Ca<sub>9</sub>In<sub>4</sub> (space group I4/m) | PBEsol | lowest zone-center optical phonon frequency (negative if imaginary) 49.74 cm⁻¹
Hf<sub>2</sub>ZrTi<sub>2</sub>S<sub>10</sub> (space group C2/m), free-standing 2D crystal, 1-layer-thick film | r2SCAN+D3(BJ) | cleavage energy 0.36 J/m²
TiAg<sub>2</sub>Al, thin (110)-oriented layer, roughly 8 Å in thickness, outermost Ti sites occupied by W | LDA | theoretical bandgap 0.00 eV
GaAl<sub>4</sub>P<sub>2</sub>As<sub>3</sub> (space group R3m) | r2SCAN+SOC | mean atomic volume 21.9 Å^3/atom
Ti<sub>5</sub>Nb<sub>2</sub>C<sub>6</sub>N (space group P1), neutral point defect N<sub>C</sub> (site 4 of 6), cell size N<sub>atoms</sub> = 28 | r²SCAN | density of states N(E) averaged over approximately E<sub>F</sub> ± 0.4 eV 0.292 states/eV per atom
Sn<sub>4</sub>Ge<sub>2</sub>STe<sub>5</sub> (space group P3m1), point defect Sb<sub>Te</sub> (site 5 of 5), site fraction 1/20 | PBEsol | ΔE<sub>sub</sub> 0.52 eV
MgAcReO<sub>6</sub> (space group P312) | r²SCAN | unit-cell parameter a 5.238 Å | unit-cell parameter c 5.277 Å
Ta<sub>4</sub>Nb<sub>3</sub> (space group R-3m), (0001) face, 19.8 Å thick film | LDA | density of states N(E) averaged over approximately E<sub>F</sub> ± 0.2 eV 1.314 states/eV per atom
Cs<sub>2</sub>NiCl<sub>5</sub> (space group I4mm), (100) face, 18.0 Å thick film | HSE06 | mean nearest-neighbour distance 2.566 Å | film thickness measured between the outermost atomic centers 17.68 Å | minimum atomic pair distance r<sub>min</sub> 2.197 Å
Ba<sub>2</sub>PtSi (space group R3m), neutral point defect Pt<sub>Si</sub>, 28-atom cell, chemical potentials of the pure elements | r²SCAN | formation enthalpy -0.08 eV
Mo4S6TeSe (space group P1) | r2SCAN0 | theoretical bandgap 2.17 eV
GaAl2AsSb2 (space group P3m1), Sn substituting for As (next to 4 Al), 1 in 8 | r2SCAN+D3(BJ)-ATM | theoretical ε(lowest unoccupied) − ε(highest occupied) 0.000 eV
In7AsSb6 (space group I-4m2), Sn substituting for In (site 2 of 4), 1 in 14 | r²SCAN | unit-cell parameter a 4.612 Å | unit-cell parameter c 45.53 Å | average distance from the impurity site to the 4 nearest atoms 2.877 Å | relative change in volume per atom 1.066 %
Y<sub>2</sub>O<sub>2</sub>BrI (space group P4mm), free-standing 2D crystal, 1-layer-thick film | rVV10 | electron effective mass m* 0.40 m_e
Gd<sub>2</sub>CoAl<sub>4</sub>Ge<sub>2</sub> (space group I4/mmm), (001) face, 9.7 Å thick film | vdW-DF2 | net magnetic moment μ 1.53 μ_B/atom
Ga<sub>2</sub>PAs (space group Pmc2<sub>1</sub>), neutral point defect V<sub>Ga</sub> (site 3 of 4), cell size N<sub>atoms</sub> = 32 | HSE06 (remark: doubtful: a missing or small moment may come from starting with too little spin, or none) | theoretical ε(lowest unoccupied) − ε(highest occupied) 0.000 eV
Sr<sub>5</sub>Nb<sub>4</sub>O<sub>15</sub> (space group P-3m1) | N12 | m<sub>h</sub>* (harmonic average over directions) 1.578 m_e
YGe3 (space group Cmcm) | r²SCAN | mean atomic volume 20.7 Å^3/atom
Hg<sub>4</sub>SiSe<sub>6</sub> (space group Cc), neutral point defect V<sub>Si</sub>, 44-atom cell, chemical potentials of the pure elements | r2SCAN+D4+SOC (remark: doubtful: it includes the strain energy of another functional's geometry) | formation enthalpy 3.03 eV
CsRbS<sub>2</sub> (space group Imm2), neutral point defect V<sub>Cs</sub>, 32-atom cell, chemical potentials of the pure elements | MACE-MPA-0 (machine-learned potential) | formation enthalpy 1.86 eV
Ga<sub>6</sub>Al<sub>2</sub>P<sub>7</sub>Sb (space group P1), point defect Zn<sub>Al</sub> (next to 2 P and 2 Sb), site fraction 1/4 | PBEsol (remark: doubtful) | ΔE<sub>sub</sub> 0.42 eV
NbCoGe (space group Pnma), (001) face, 10.6 Å thick film | PBEsol | surface energy 3.02 J/m²
Ta2Au (space group Fmmm), Zr substituting for Ta, 8.33% Zr | OFR2 | density of states N(E) averaged over approximately E<sub>F</sub> ± 0.4 eV 0.708 states/eV per atom
Ta<sub>2</sub>W<sub>2</sub>S<sub>7</sub>Te (space group P1), vanadium substitutional on Ta (4-fold site), site fraction 1/4 | rVV10 (remark: doubtful: it relaxed to a cell whose proportions differ from the given one's by over 8%) | ΔE<sub>sub</sub> 0.36 eV
Cs<sub>8</sub>Rb<sub>2</sub>KNaAs<sub>4</sub> (space group Imm2) | OFR2 (remark: doubtful: it includes the strain energy of another functional's geometry) | mixing energy relative to Cs<sub>4</sub>RbKAs<sub>2</sub> and Cs<sub>4</sub>RbNaAs<sub>2</sub> in the P-6m2 structure -0.803 meV per atom
YScPd<sub>2</sub> (space group P4/mmm) | PBEsol | mean atomic volume 19.0 Å^3/atom
ScAl<sub>2</sub>Si<sub>2</sub> (space group P-3m1), (0001) face, 6.2 Å thick film | PBEsol | vacuum work function 4.27 eV
CuAsSe2 (space group Pna21), (100) surface, 7.6 Å film | r²SCAN | surface energy 0.14 J/m²
WAl<sub>4</sub> (space group Cm), point defect Mo<sub>W</sub> (10-fold site), site fraction 1/6 | r²SCAN | ΔE<sub>sub</sub> -0.54 eV
CoAgAl<sub>2</sub> (space group P-3m1) | r²SCAN | heat of formation -0.15 eV/atom
CaPtPdGa2 (space group I-4m2), Sn substituting for Ga, 1 in 10 | optB86b-vdW | density of states N(E) averaged over approximately E<sub>F</sub> ± 0.4 eV 0.501 states/eV per atom
TiWCo<sub>5</sub>RuAl<sub>4</sub> (space group Pmmm) | BEEF-vdW (remark: doubtful: it includes the strain energy of another functional's geometry) | heat of formation -0.43 eV/atom